Calculated properties

Within rev-vdW-DF2, the band of the symmetric C-H stretch of CH3 bonded to C (one mode per cell) at the reacting site after the step EtSH → SEt* + H* (EtSH dissociates at a bond to H) on bare W(110) surface (cell covering 1.1 square nanometres) (remark: such values missed their lab check in r2SCAN+rVV10; the product may have lower forms) is found to have a harmonic wavenumber of 2931 cm-1.
the reaction AlH3(N(CH3)3)* → AlH3* + N(CH3)3* on Al-terminated Al3Ta(110) precovered with 7.2 Br per nm² (1.4 nm² cell) was studied in harmonic transition-state theory on r2SCAN+rVV10//rev-vdW-DF2 (remark: the same calculation in rev-vdW-DF2 missed its lab check on clean surfaces' barriers; the layer has a lower arrangement that the search missed; the surface itself rearranges; may include a further rebuilding of the surface; the saddle is mainly another motion than the bond's breaking; may be too fast, as any rise to the separated fragments isn't counted), where its log10 of the reaction probability per collision from the gas (300 °C, if the layer doesn't block it) equals -0.2.